Calculated properties

Calculations on an isolated W adatom on Cu(100) whose top layer contains Ta at a fraction of 1/4 with r²SCAN+rVV10 (remark: a lower site may have been missed; the adatom is metastable, as it's lower once it enters or rearranges the surface; the adatom is partly embedded, or the surface buckles under it; the added element's arrangement is assumed) yield an exchange-reaction energy with a surface atom of -1.452 eV.

Calculations on an isolated Co adatom on Mo(110) whose top layer contains Au at a fraction of 1/4 with r²SCAN+rVV10 (remark: functionals disagree on its spin; the added element's arrangement is assumed) yield an exchange-reaction energy with a surface atom of -0.770 eV.